Calculated properties

bare tungsten(110), (cyclopentadienyl)tris(dimethylamido)hafnium adsorbed on a full inhibitor layer of pyridine (bound by pyridine → C5H4N* + ½ H2; 4.7 per nm²), less one molecule per cell,, 1.48 nm² cell | optB88-vdW//r²SCAN+rVV10 (remark: not checked against measurements) | molecular adsorption energy (negative if bound) -1.14 eV